crystal; space group; system; functional; remark; surface energy [J/m²]
Sc2FeAl4Ge2; I4/mmm; (101) surface, 7.8 Å film; r2SCAN+rVV10; doubtful: it includes the strain energy of another functional's geometry; 1.78
cubic Sc₂IrAg; Fm-3m; (110) facet, 9.3 Å film; r2SCAN; -; 1.36
V2CrCo; P4/mmm; (110) surface, 4.1 Å film; PET-OMat-S (machine-learned potential); -; 2.64
tetragonal HfS; I4₁md; (110) facet, 3.6 Å film; PET-OMat-S (machine-learned potential); -; 1.41
La3Ta2N6; I4/mmm; (101) surface, 7.9 Å film; r2SCAN+SOC; doubtful: it includes the strain energy of another functional's geometry; 1.33
hexagonal CaLaPt₄In₂; P-6m2; (11-20) facet, 9.2 Å film; PBEsol; -; 1.14
tetragonal Cd₂OSe; I-42d; (110) facet, 7.9 Å film; SevenNet-0+D3(BJ) (machine-learned potential); -; 0.57
rhombohedral MgSc₄AgZn₂; R-3m; (11-20) facet, 7.2 Å film; MACE-MPA-0 (machine-learned potential); -; 1.11